reaction Mo(N(CH3)2)4* → Mo(N(CH3)2)3* + N(CH3)2* on Mo(321) precovered with 3.0 N(CH3)2 per nm², A = 1.67 nm²
functional: rev-vdW-DF2
r(Mo···N) of the scissile bond in the transition structure: 2.74 Å
magnitude of the imaginary vibrational wavenumber at the saddle point, slab kept rigid: 207 cm-1
Bader charge on the adsorbate in the transition state (net): -1.01 e
ΔZPE‡ (forward): -0.02 eV